DFT results

Q: What does HISS give for a V_N carrying 2 extra H atoms near the Al<sub>2</sub>O<sub>3</sub>/Al<sub>0.25</sub>Ga<sub>0.75</sub>N(0001) heterointerface (distance from interface 1 1.5 Å, within Al<sub>0.25</sub>Ga<sub>0.75</sub>N, (0001) Ga-face in contact with Al<sub>2</sub>O<sub>3</sub>) (remark: one site in one model; a metastable level in HSE06; the same calculation in HSE06 missed its lab check)?
A: The transition level above valence band of Al0.25Ga0.75N (+1/0) is 3.90 eV and the transition level above valence band of Al0.25Ga0.75N (0/-1) is 3.23 eV.

Q: What does r2SCAN+rVV10//rev-vdW-DF2 give for bond scission in HCOOH* to give HCO* and OH* on Ru(10-15) with a pre-existing CO adlayer of density 8.9 nm⁻² (in-plane cell area 1.35 nm²) (remark: the same calculation in rev-vdW-DF2 missed its lab check on clean surfaces' barriers; the barrier may be too high, as the path starts above the reactants' lowest state; the layer rearranges into a higher form than its reference, and a lower one may exist; the search may have missed a lower arrangement of the layer; any barrier to entering the layer is left out)?
A: The energy of the transition state relative to the gas-phase reactant is -0.20 eV.

Q: What does rev-vdW-DF2 give for the band of the O-H stretch of weakly hydrogen-bonded OH bonded to Hf (one mode per cell) at the reacting site after the step O-H* + RuCp2 → O-Ru(C5H5)* + CpH on hydroxylated monoclinic HfO2(-111), with 2.3 terminal OH and 2.3 bridging OH per nm² (1.3 nm² cell) (remark: not checked against measurements; the product may have lower forms)?
A: The infrared intensity (per cell, field normal to the surface) is 10 km/mol.

Task: estimate the rev-vdW-DF2 result for the band of the bend of OH bonded to two Al and Ti (mixed with the bend of OH bonded to two Al; the highest in wavenumber of 4 such; one mode per cell) at the reacting site after the step O-SiMe3* + TiCl4 → O-TiCl3* + SiMe3Cl (earlier: SiMe3(NMe2) binds at O-H and loses NMe2 as HNMe2) on hydroxylated α-Al2O3(0001), with 15.3 bridging OH per nm² (1.4 nm² cell) (remark: not checked against measurements; the product may have lower forms).
Answer: infrared intensity (per cell, field normal to the surface) 2.8 km/mol

Q: What does RPBE on rescaled r2SCAN geometries give for He trapped at a vacancy of V in VSi2 (P6222) (He next to 10 Si and 4 V, including the vacancy's formation, He taken from He gas, removed V referred to the pure element) (remark: not checked against measurements)?
A: The solution energy (without zero-point energy) is 4.54 eV and the solution energy (with zero-point energy from r2SCAN) is 4.65 eV.

Task: estimate the HISS result for interstitial H in amorphous In-Ga-Sn oxide (In:Ga:Sn = 1:1:1) (mean over sites) (remark: a learned potential made the glass; leaves out levels buried in the valence band, so may be too shallow).
Answer: filled Kohn-Sham level of H relative to the conduction band minimum (charge -1) -2.69 eV

Q: What does LAK with a full core hole on r2SCAN geometries give for an O atom (neighbours Ga at 1.92 Å (which has 4 O), Ga at 1.94 Å (5 O), Ga at 1.97 Å (4 O), In at 2.51 Å (5 O)) in low-density a-InGaZnO<sub>4</sub> (ρ = 4.75 g/cm³) (melt-quench model no. 1, without defects, 1 eV smearing, energy calibration from the experimental ZnO peak position) (remark: not checked against measurements; a learned potential made the glass)?
A: The peak cross-section of the O K-edge absorption (the only peak) is 1.31 Mb.

Task: estimate the r2SCAN+rVV10 result for a wurtzite AlN(0001) capacitor with shorted CoAl(110) electrodes (8 cation planes thick, CsCl-type CoAl strained to fit the film, abrupt single-domain model, polarized from bottom to top, with one N vacancy in the outermost layer at the bottom interface, one per 42 Å², neutral cell, planes counted from the interface that the polarization points away from) (remark: not checked against measurements).
Answer: defect-induced band shift relative to the Fermi level in cation plane 7 -0.06 eV and defect-induced band shift relative to the Fermi level in cation plane 8 -0.02 eV

Q: What does r2SCAN on HSE06 geometries give for a Sc<sub>Hf</sub>-W<sub>Hf</sub> pair in ordered Hf<sub>0.5</sub>Zr<sub>0.5</sub>O<sub>2</sub> (Pc, No. 7) (polar orthorhombic phase, Hf and Zr in alternate (001) planes, charge 0, spin 1/2, about C1 symmetry, nucleus: O with 1 W at 1.94 Å, 1 Hf at 2.23 Å and 1 Zr at 2.23 Å, 1.94 Å from the atom with the most spin)?
A: The quadrupole coupling eQVzz/h of ¹⁷O is 3.74 MHz and the net spin on the atom (in its Voronoi cell) is 0.061 electrons.

Task: estimate the r2SCAN+rVV10 result for polar orthorhombic (Pca21) ZrO<sub>2</sub> with Ge on 6.25% of the cation sites and Ti on 6.25% of the cation sites (σ = 0, Zr<sub>28</sub>Ge<sub>2</sub>Ti<sub>2</sub>O<sub>64</sub> SQS (one configuration), homogeneous P reversal through P4_2/nmc) (remark: the polar phase is strongly distorted).
Answer: volume per cation site (at the transition state) 33.72 Å³ and computed band gap (at the transition state) 3.50 eV

Task: estimate the r2SCAN with HSE06 band edges result for a Nb<sub>Al</sub> center in YAl<sub>3</sub>N<sub>4</sub> (Cm, No. 8) (atomically ordered alloy, substitution at the 2a Wyckoff site, 4 neighbouring N atoms, average site–N distance 1.95 Å) (remark: less sure for a partly filled d or f shell; the host's gap may be too narrow).
Answer: transition level above valence band (+2/+1) 2.52 eV, transition level below conduction band (+2/+1) 1.19 eV, transition level above valence band (+1/0) 2.89 eV and transition level below conduction band (+1/0) 0.82 eV

Task: estimate the HSE06 on r2SCAN+rVV10 geometries result for polar orthorhombic (Pca21) ZrO2 with Nd on 6.25% of the cation sites and compensating vacancies on 1.56% of the O sites ((111) film at -2% biaxial strain, one quasi-random Zr30Nd2O63 cell) (remark: not checked against measurements; 4f levels left out).
Answer: computed band gap (counting any defect levels) 5.14 eV